Within LAK on r2SCAN geometries, an In atom (bonded to 6 O at 2.09 to 2.34 Å) in a-InGaZnO<sub>4</sub> (cooling rate 3 K/ps) (defect-free, quenched sample 5) (remark: such values missed their lab check, which had only other elements; a learned potential made the glass; the sign means little, as η is near 1) is found to have a ¹¹⁵In nuclear quadrupole coupling constant (C_Q) of -107 MHz.